Computed values

Task: estimate the result of a mean-field microkinetic model on rev-vdW-DF2 (worse than guessing on published processes) for thermal ALD of HfSi on Si-terminated HfSi(210) (axes b < c < a) from HfCpCl3, then SiH2I2 (doses: 10 Pa for 2 s then 100 Pa for 10 s, with 5 s purges) (remark: this model missed its lab check; the model has no sink for the precursor's carbon, so any that stays limits growth; some by-products' volatility is assumed; no growth of HfSi, with solid SiC favoured; that may be false, as this functional puts deposition too far uphill).
Answer: net number of Hf atoms deposited per unit area per cycle at 100 °C 0.00 atoms/nm², net number of Si atoms deposited per unit area per cycle at 100 °C 0.00 atoms/nm², net number of Hf atoms deposited per unit area per cycle at 200 °C 0.00 atoms/nm² and net number of Si atoms deposited per unit area per cycle at 200 °C 0.00 atoms/nm²